Computed values

Ir(111)-(2×2)-O (θ = 1/4, fcc sites), C atom (in C9H15Pt; bonded to H, 2 C and Pt, and to Ir of the surface) of the adsorbed product of the step Pt(MeCp)Me3 → C9H15Pt* + H* (Pt(MeCp)Me3 dissociates at a C-H bond of the ring's methyl), at a coverage of 0.98/nm² / PBEsol ΔSCF on r2SCAN+rVV10 geometries (remark: not checked against measurements; the product may have lower forms) / core-level C 1s binding-energy shift (relative to C bonded to H, 2 C and Pt in gaseous Pt(MeCp)Me3, C-C 1.43 Å, C-Pt 2.33 Å, after adding the adsorbate-free surface's work function) 0.05 eV